polar orthorhombic (Pca21) ZrO2 with Er on 6.25% of the cation sites and compensating vacancies on 1.56% of the O sites, (111) film at 0% biaxial strain, one quasi-random Zr30Er2O63 cell | r2SCAN+rVV10 | average Bader charge of Er 2.20 e | average Bader charge of Zr 2.69 e | average Bader charge of O -1.35 e
polar orthorhombic (Pca21) HfO2 with Er on 6.25% of the cation sites and compensating vacancies on 1.56% of the O sites, (111) film at -2% biaxial strain, one quasi-random Hf30Er2O63 cell | r2SCAN+rVV10 | average Bader charge of Er 2.19 e | average Bader charge of Hf 2.72 e | average Bader charge of O -1.37 e
Pca2₁ Hf0.5Zr0.5O2 with 18.8% Er on cation sites, compensated by vacancies on 4.69% of O sites, stress-free, one quasi-random Hf13Zr13Er6O61 cell | r2SCAN+rVV10 (remark: the polar phase is strongly distorted; a more distorted form of the stress-free polar phase is lower) | average Bader charge of Er 2.21 e | average Bader charge of Hf 2.71 e | average Bader charge of Zr 2.68 e | average Bader charge of O -1.37 e